{"formula": "Al2CaSe4", "sg": "Fddd", "xc": "r2SCAN+U, at the ground state's structure", "estimated depth of the Ce³⁺ 5d level below the conduction band edge [eV]": 1.42}
{"formula": "Ag6Pd7", "sg": "R-3m", "case": "(0001)-oriented surface", "xc": "RPBE", "RPBE adsorption energy of O [eV]": 1.65}
{"formula": "PtLu2", "sg": "Pnma", "xc": "r2SCAN", "volume per atom [Å³ per atom]": 23.1}
{"formula": "Sr20LuAu7O32", "sg": "I-42m", "xc": "r2SCANh", "volume per atom [Å³ per atom]": 15.1}
{"formula": "MoCrLaCaO6", "sg": "Pc", "xc": "HSE06", "theoretical smallest direct gap [eV]": 1.57}
{"formula": "AgHg2InSe4", "sg": "Cm", "xc": "r2SCAN+rVV10", "heat of formation [eV per atom]": -0.35}
{"formula": "AgPS3", "sg": "C2/m", "case": "Pd at the Ag position", "xc": "r2SCAN+rVV10, against HSE06's band edges", "energy separation between the deepest defect level and the nearest band edge [eV]": 0.98, "defect donor level below the conduction band edge [eV]": 1.36, "dopant acceptor ionisation energy from the valence-band edge [eV]": 1.90}
{"formula": "CuGa3P2Se2", "sg": "P-4m2", "xc": "the study of doping limits (r2SCAN, against HSE06's band edges)", "n-type doping limit (E_CBM − EF) [eV]": 0.68, "p-type doping limit above the VBM [eV]": -0.02, "lesser of the p-type doping limit above EV and the n-type doping limit below EC [eV]": -0.02}